monoclinic ZrO2 in P21/c, F on O's site next to Ti on Zr's site, charge -1, spin 1, on the O site with 3 Zr at a mean 2.09 Å, about C1 symmetry, nucleus: Zr with 7 O at 2.09 to 2.27 Å, 3.28 Å from the atom with the most spin by HSE (remark: hardly checked against measurements for such a metal; the isotropic part lacks core polarization) -> axial ⁹¹Zr hyperfine coupling b (A∥ = a + 2b) -0.56 MHz